The (100) surface of TbTiO3F in C2/m was studied in r2SCAN (remark: 4f levels left out), where its E_vac − E_VBM equals 7.78 eV.